Calculated properties

crystal  symmetry  case  method  remark  substitution energy [eV]
Cu1 Mg2 Ni1  Fm-3m, No. 225  Fe replacing Cu (Fe_Cu), 1 in 8  DFT (r2SCAN)  -  1.1
Co5 Mo1 Ti6  Immm, No. 71  Nb replacing Ti (Nb_Ti) (8-fold site), 1 in 12  MACE-MPA-0 (machine-learned potential)  -  0.7
Al3 Co1 Sc3 Sn2  P31m, No. 157  Ga replacing Al (Ga_Al), 1 in 9  DFT (r2SCAN)  -  0.1
β-InSe  -  Be replacing Se (Be_Se), 1 in 16  rVV10  doubtful  3.6